amorphous SiO2 surface bearing 4.1 OH groups per nm², dimethylbis(methylcyclopentadienyl)hafnium adsorbed, 1.45 nm² cell / transition-state theory on rev-vdW-DF2//r2SCAN+rVV10 (remark: not checked against measurements; one patch of a glass that a learned potential made; the slab has a lower form) / Arrhenius parameter Ea of molecular desorption at 250 °C: 0.83 eV / log10 k_des (k_des in s⁻¹) for desorption of the intact molecule at 150 °C: 7.5 / log10 k_des (k_des in s⁻¹) for desorption of the intact molecule at 250 °C: 9.4 / log10 k_des (k_des in s⁻¹) for desorption of the intact molecule at 350 °C: 10.6 / log10 k_des (k_des in s⁻¹) for desorption of the intact molecule at 450 °C: 11.5